Calculated properties

Calculations on Ga3AlP3As (space group Cm) with PBE yield a V/N of 21.8 Å3/atom.
Calculations on TiMoAgCu2 (space group I4mm) with LAK yield a DOS within ~0.2 eV of E_F of 0.919 states/eV per atom.